{"formula": "NaAu(NO3)4", "sg": "P21/c", "xc": "r²SCAN", "mean Bader charge (Na) [e]": 0.92, "mean Bader charge (Au) [e]": 1.32, "mean Bader charge (N) [e]": 0.90, "mean Bader charge (O) [e]": -0.49}
{"formula": "PtCuGa4", "sg": "P4/mmm", "xc": "r²SCAN", "mean Bader charge (Pt) [e]": -1.35, "mean Bader charge (Cu) [e]": -0.53, "mean Bader charge (Ga) [e]": 0.47}
{"formula": "LaGa4Am3O12", "sg": "Pm", "xc": "r²SCAN", "mean Bader charge (La) [e]": 2.15, "mean Bader charge (Ga) [e]": 2.00, "mean Bader charge (Am) [e]": 2.09, "mean Bader charge (O) [e]": -1.37}
{"formula": "VMn3Ir12", "sg": "P4/mmm", "xc": "r²SCAN", "mean Bader charge (V) [e]": 1.42, "mean Bader charge (Mn) [e]": 1.03, "mean Bader charge (Ir) [e]": -0.37}